First-principles data

Gd8RhTa7O32 in P1, #1 / HSE06 / theoretical band gap 1.70 eV
Hf2TiO6 in Pbcn, #60 / HSE06 / theoretical band gap 5.12 eV